Computed values

InAl4P3As2 (Imm2), (100) surface, 4.0 Å film
functional: r2SCAN meta-GGA
electron affinity: 3.7 eV

AlGaO3, (0001) surface slab, ~9 Å thick, outermost Ga replaced by Bi
functional: DFT (PBE)
electron affinity: 1.1 eV

S6Sn2Ti, 2D form
functional: r2SCAN meta-GGA
electron affinity: 5.8 eV

monoclinic In3SSe2 (#8), 2D form, 1 layer thick
functional: vdW-DF-cx
remark: doubtful
electron affinity: 4.5 eV

GaAlN2 (P3m1), (11-20) surface, 7.9 Å film
functional: PBE+D3(BJ)
electron affinity: 3.5 eV

orthorhombic CdHgTe3Zn (#44), (010) slab, 6.7 Å thick layer
functional: DFT-LDA
electron affinity: 4.0 eV

rhombohedral SeTeW (#160), 2D form, 3-layer
functional: DFT-LDA
remark: doubtful
electron affinity: 3.3 eV

monoclinic ordered In0.5Ga0.5N (#8), (010) slab, 5.0 Å thick layer
functional: r²SCAN+D3(BJ)
electron affinity: 4.6 eV